Calculated properties

- low-density a-InGaZnO4 (ρ = 4.75 g/cm³), In atom (neighbours O at 2.15, 2.17, 2.20, 2.21, 2.35 and 2.55 Å; H at 2.33 Å; nearest metal Ga at 3.07 Å; 2.15 Å from the defect) at an O vacancy holding one H (charge 0; as H on metal; the missing O was bonded to 1 In and 3 Zn; nearest metals Zn at 1.8 Å, Zn at 1.9 Å, In at 2.1 Å, Zn at 2.3 Å and Zn at 3.4 Å): HSE06 on r²SCAN geometries (remark: not checked against measurements; a learned potential made the glass; this method's Ga and In couplings were 30 to 70% too small in two measured radicals; the isotropic part lacks core polarization; this form is never the stable one in HSE06) isotropic ¹¹⁵In hyperfine coupling 75.4 MHz, principal ¹¹⁵In hyperfine value (smallest in size) 73.7 MHz, principal ¹¹⁵In hyperfine value (middle in size) 74.3 MHz, principal ¹¹⁵In hyperfine value (largest in size) 78.3 MHz
- NbC (#225), Na diffusion via vacancies, replacing niobium, with a niobium-site vacancy as its partner: RPBE on r²SCAN geometries (remark: not checked against measurements; the ideal crystal is unstable in this method) solute-vacancy binding energy (positive if they attract) -0.13 eV
- amorphous ternary oxide containing indium and gallium in a mole ratio of 1 to 1, Ga atom (neighbours O at 1.82, 1.84 and 1.88 Å; H at 1.56 Å; nearest metal Ga at 2.98 Å; 1.56 Å from the defect) at an O vacancy holding one H (charge -1; as H on metal; the missing O was bonded to 2 In and 1 Ga; nearest metals Ga at 1.9 Å, In at 2.3 Å, In at 2.5 Å, In at 3.6 Å and Ga at 3.7 Å): LAK on r²SCAN geometries (remark: such values missed their lab check; a learned potential made the glass; it may ionize in a larger cell; metals trap two of the electrons, and in HSE06 such forms are almost never as stable as charge +1) quadrupole coupling C_Q of ⁷¹Ga -21.5 MHz, field-gradient asymmetry η 0.69
- Co segregant at the coincidence interface between Ir(111) and β-Si3N4(0001), 1 solute per 1.60 nm², 25:3 surface unit cell match, twist angle 30°, Si3N4 strain 3.2% and 3.2%: r²SCAN (remark: not checked against measurements; an idealized interface, with no sites tried inside the Si3N4) segregation energy from a substitutional site in bulk Ir (negative if bound) (most stable site) -0.45 eV
- rearranged form of bare monoclinic ZrO2(001), after adsorbing 16.8 HF per nm², removal of one surface atom as ZrF4(g), 1.07 nm² cell: HSE06//r²SCAN+rVV10 (remark: not checked against measurements; a rebuilt layer, which a real surface needn't reach; an upper bound) removal energy (at the easiest site found, with any ligands taken from the surface) 2.13 eV
- H in place of one Al atom 4.2 Å below the Al/Ru-terminated RuAl(110) surface, H sits at the side of the vacancy, whose formation is included: rev-vdW-DF2 (remark: this method missed its lab check on pure metals) substitution energy (H taken from gaseous ½ H2, Al returned to solid Al) 3.92 eV
- gas-phase reaction (MeCp)Rh(1,3-chd) + CH3CH2OH → Rh(CH3CH2O)(1,3-chd) + MeCpH, MeCpH: 1-methylcyclopentadiene, chd: 1,3-cyclohexadiene: ωB97M-V//ωB97X-D3(BJ) (remark: this method missed its lab check on activation energies; the saddle lies below the separated products) activation enthalpy at 298 K (from separated reactants, singlet path) 130.7 kJ/mol
- bare Cu(111) surface, C atom (in C4FeO4; bonded to O and Fe; one of 2 alike) of reacted Fe(CO)5 (split into C4FeO4 (on Cu) and CO (on Cu)), surface concentration Γ = 1.14 nm⁻²: r²SCAN ΔSCF on r²SCAN+rVV10 geometries (remark: not checked against measurements; other products may be lower) core-level C 1s binding-energy shift (relative to C bonded to O and Fe in gaseous Fe(CO)5, a mean over 5 such atoms, after adding the adsorbate-free surface's work function) -3.08 eV, initial-state part of the C 1s shift (relative to C bonded to O and Fe in gaseous Fe(CO)5, a mean over 5 such atoms, after adding the adsorbate-free surface's work function) -0.51 eV, final-state (screening) part of the C 1s shift (relative to C bonded to O and Fe in gaseous Fe(CO)5, a mean over 5 such atoms, after adding the adsorbate-free surface's work function) -2.57 eV